Calculated properties

Formula & Symmetry & Theory & Remark & Energy relative to the composition-weighted average of PtSe$_{2}$ and PtTe$_{2}$ in their P$\bar{3}$m1 forms [meV per atom] \\
\hline
trigonal PtTeSe & P3m1 & DFT-LDA & doubtful: it includes the strain energy of another functional's geometry & 5.269 \\
rhombohedral Pt$_{3}$TeSe$_{5}$ & R3 & SevenNet-l3i5 (machine-learned potential) & doubtful: it includes the strain energy of another functional's geometry & 13.76 \\